First-principles data

Calculations on ZrSrN2 (#166) with G0W0 with spin-orbit coupling yield a calculated electronic band gap of 1.13 eV.